Calculated properties

K3 Li1 O4 Si1 [No. 14]; r2SCAN; theoretical band gap 4.56 eV
Ti4Mn4AlH2 [Cmcm]; r2SCAN; theoretical band gap 0.00 eV
O4 Ru1 Zr1 [No. 14]; r2SCAN; theoretical band gap 0.30 eV
Al3 Cu8 Ti5 [No. 221]; r2SCAN; theoretical band gap 0.00 eV
Ca1 P2 Si1 [No. 122]; r2SCAN; theoretical band gap 1.66 eV
Gd1 In2 O4 [No. 166]; r2SCAN; theoretical band gap 0.58 eV
Li1 Lu2 N8 Na1 O24 [No. 1]; GW (G0W0@r²SCAN); theoretical band gap 7.98 eV
O6 Ru1 Sr4 [No. 167]; HSE06; theoretical band gap 1.94 eV